Computed values

Compound & Space group & Case & Theory & Remark & Result \\
\hline
NiTa3S6 & P6322 & - & r²SCAN, with faces that a learned potential relaxed and DFT didn't & - & E$_f$ (5 nm NP, from slabs relaxed by MLIP, not DFT) -0.989 eV per atom \\
NaScO$_2$ & No. 15 & - & r²SCAN & - & ρ 3.66 g cm⁻³; cohesive energy E$_c$ 5.78 eV per atom \\
BaAl$_2$Te$_4$ & No. 125 & - & HSE06 & - & calculated E$_g$^dir 2.26 eV \\
BaCd$_2$Sb$_2$ & No. 164 & (01-11) surface & r²SCAN+rVV10 & - & VBM depth below vacuum 3.9 eV \\
TlSbO$_2$ & No. 9 & - & r²SCAN & - & ρ 7.09 g cm⁻³; energy above the convex hull of competing phases 104 meV/atom; cohesive energy E$_c$ 3.67 eV per atom \\
YGaI & P-3m1 & - & vdW-DF3-opt2 & - & volume per atom 28 A^3/atom \\
Ra$_2$ScGaO$_5$ & No. 187 & - & r²SCAN & - & volume per atom 17 A^3/atom \\
Al2O3: the α-Al2O3(0001) surface with 1 F, 1 O and 1 H added, structure 917537 & - & - & our DFT code (PBEsol) & - & energy relative to the starting structure 1.00 eV \\
SiO$_2$ with the CAN topology at 480 K and 3 bar & - & SF$_6$ only & our DFT code (rVV10) & - & diffusion barrier height 0.787 RT \\
CrB-type ZrNi & - & - & r²SCAN & - & total magnetic moment per atom 0.0 μB per atom \\
orthorhombic perovskite KHgF$_3$ & - & - & r²SCAN & - & calculated E$_g$^dir 1.60 eV \\
AcNiSi & No. 129 & - & r²SCAN+rVV10 & - & heat of formation -0.6 eV per atom \\
AcPtSb & No. 216 & (100) surface & r²SCAN & - & surface energy γ 0.7 J m-2 \\
MoS2: monolayer MoS2 with 2 C and 1 O added, and 2 S removed, structure 5191a3 & - & - & our DFT code (PBEsol) & - & energy relative to the starting structure -0.77 eV \\
10 µm zinc-blende AlGaN$_2$ layer doped at 1×10¹⁶ cm⁻³ & - & - & Quantum ESPRESSO (PBE) & - & V$_{BR}$ 1430 V; log₁₀ of the tunnelling current density J$_t$ at the breakdown voltage -6.44 A/cm²; field at which the electron impact ionization coefficient reaches 10⁴ cm⁻¹ 3.22 MV/cm; electron v$_d$ at breakdown 1.05 10⁷ cm/s; impact ionisation threshold for holes 3.75 eV \\
NaInSi$_2$O$_6$ & No. 15 & - & an optimally tuned hybrid (PBE-based) & - & optimally tuned short-range exact-exchange fraction 33.9 %; Wannier spread Ω of the orbital used for tuning 0.92 Å² \\
Si: silicon with 1 B and 3 N added, and 3 Si removed, structure d3aa22 & - & - & our DFT code (PBEsol) & - & energy relative to the starting structure -0.23 eV \\
4H-SiC, doped with 10^19 cm⁻³ Al, grown at 2175 °C with anion share 1 and 10^−1 bar of hydrogen & - & - & our DFT code (r²SCAN) & hydrogen from H2 or its compound with the anion, whichever gives it the lower chemical potential & log10 hole carrier concentration (cm-3) 18.25; acceptor ionization energy 0.160 eV; log10 of the compensating charge density in cm⁻³ 13.91; dopant supersaturation -1.43 eV \\
TiAu$_5$Cd & No. 8 & - & r²SCAN & - & heat of formation -0.3 eV per atom \\
SrInIO6 & P312 & (0001) surface & HSE06, with the vacuum from r²SCAN+rVV10 & - & IP (HSE06) 6.07 eV; depth of the HSE06 conduction band edge below the vacuum level at the most stable surface 1.72 eV \\
Heusler Co2ZrSn & Fm-3m & - & r²SCAN & - & heat of formation -0.4 eV per atom \\
zinc aluminum telluride (ZnAl$_2$Te$_4$) & No. 7 & - & r²SCAN & - & total magnetic moment per atom 0.0 μB per atom \\
ordered Rb$_{0.5}$K$_{0.5}$AlGe & No. 164 & (0001) surface, differently terminated & r²SCAN & may be polar & surface energy γ 0.7 J m-2 \\
perovskite strontium germanate & - & ion: H, by: interstitial & the learned potential PET-MAD (on structures that it relaxed and DFT didn't) & - & H interstitial migration energy E$_m$ (machine learning interatomic potential) 0.30 eV; energy barrier for interstitial hydrogen migration in three dimensions from a machine-learned interatomic potential 0.30 eV \\